Calculated properties

- AuPd4Ca2Sb3 (P-4m2): r²SCAN average Bader volume per Ca atom 14.9 Å3, average Bader volume per Pd atom 22.0 Å3, average Bader volume per Au atom 23.8 Å3, average Bader volume per Sb atom 25.5 Å3
- Sn2Al3IrY3 (P-62m): r²SCAN average Bader volume per Y atom 16.3 Å3, average Bader volume per Ir atom 38.3 Å3, average Bader volume per Al atom 12.3 Å3, average Bader volume per Sn atom 36.0 Å3
- Sr6Ca3Ir (Cmcm): r²SCAN average Bader volume per Sr atom 36.5 Å3, average Bader volume per Ca atom 62.4 Å3, average Bader volume per Ir atom 60.7 Å3
- V3TiO8 (Cc): r2SCAN+U average Bader volume per Ti atom 7.2 Å3, average Bader volume per V atom 7.1 Å3, average Bader volume per O atom 13.6 Å3
- ScCoH3 (Cmcm): r²SCAN average Bader volume per Sc atom 9.7 Å3, average Bader volume per Co atom 13.1 Å3, average Bader volume per H atom 5.4 Å3
- HfPd5Pt6 (P2/m): r²SCAN average Bader volume per Hf atom 11.3 Å3, average Bader volume per Pd atom 14.4 Å3, average Bader volume per Pt atom 17.0 Å3
- Ru3SrO9 (P21/m): r²SCAN average Bader volume per Sr atom 15.5 Å3, average Bader volume per Ru atom 9.8 Å3, average Bader volume per O atom 12.6 Å3
- AlCs3Ge2O7 (C2/c): r²SCAN average Bader volume per Cs atom 35.7 Å3, average Bader volume per Al atom 3.5 Å3, average Bader volume per Ge atom 7.9 Å3, average Bader volume per O atom 18.0 Å3
- Al2Pt2Sr (P4/nmm): r²SCAN average Bader volume per Sr atom 17.6 Å3, average Bader volume per Pt atom 32.7 Å3, average Bader volume per Al atom 7.9 Å3
- Ga6Zn8Ag (R-3): r²SCAN average Bader volume per Ag atom 19.7 Å3, average Bader volume per Zn atom 15.9 Å3, average Bader volume per Ga atom 17.7 Å3
- Cu2PdZr2 (P4/mbm): r²SCAN average Bader volume per Zr atom 14.2 Å3, average Bader volume per Pd atom 22.2 Å3, average Bader volume per Cu atom 16.5 Å3
- Ruddlesden–Popper Ru3Sr4O10 (Cmce): r²SCAN average Bader volume per Sr atom 15.9 Å3, average Bader volume per Ru atom 10.3 Å3, average Bader volume per O atom 12.3 Å3
- Au4Pd4Mn (I4/mmm): r²SCAN average Bader volume per Mn atom 10.8 Å3, average Bader volume per Pd atom 15.7 Å3, average Bader volume per Au atom 17.7 Å3
- Sn3RhCa (I4mm): r²SCAN average Bader volume per Ca atom 16.1 Å3, average Bader volume per Rh atom 24.9 Å3, average Bader volume per Sn atom 27.9 Å3
- Y3HgCd3Ga2 (P-62m): r²SCAN average Bader volume per Y atom 17.4 Å3, average Bader volume per Hg atom 27.5 Å3, average Bader volume per Cd atom 23.6 Å3, average Bader volume per Ga atom 26.9 Å3
- TcSe3O4 (Pm): r2SCAN+rVV10 average Bader volume per Tc atom 11.1 Å3, average Bader volume per Se atom 25.8 Å3, average Bader volume per O atom 17.2 Å3
- ZnK2Cl2F2 (I4/mmm): r²SCAN average Bader volume per K atom 18.5 Å3, average Bader volume per Zn atom 9.4 Å3, average Bader volume per Cl atom 31.4 Å3, average Bader volume per F atom 13.8 Å3
- La4GeSiN (Cmcm): r²SCAN average Bader volume per La atom 24.6 Å3, average Bader volume per Ge atom 40.6 Å3, average Bader volume per Si atom 40.0 Å3, average Bader volume per N atom 14.8 Å3
- Gd5YN6 (C2/m): r²SCAN average Bader volume per Gd atom 15.1 Å3, average Bader volume per Y atom 13.2 Å3, average Bader volume per N atom 15.7 Å3
- Ga4In3Mg (C2/m): r²SCAN average Bader volume per Mg atom 7.7 Å3, average Bader volume per In atom 26.8 Å3, average Bader volume per Ga atom 22.0 Å3
- CuZnGe2O6 (C2/c): r2SCAN+U average Bader volume per Cu atom 9.4 Å3, average Bader volume per Zn atom 8.6 Å3, average Bader volume per Ge atom 7.8 Å3, average Bader volume per O atom 12.9 Å3
- BiSc(BO3)2 (R-3): r²SCAN average Bader volume per Bi atom 17.4 Å3, average Bader volume per Sc atom 8.4 Å3, average Bader volume per B atom 1.6 Å3, average Bader volume per O atom 14.2 Å3
- CdAuRb2O (P21/m): r2SCAN+rVV10 average Bader volume per Rb atom 27.6 Å3, average Bader volume per Au atom 37.1 Å3, average Bader volume per Cd atom 23.0 Å3, average Bader volume per O atom 20.3 Å3
- Ba4Ga5 (P63/mmc): r²SCAN average Bader volume per Ba atom 34.6 Å3, average Bader volume per Ga atom 27.3 Å3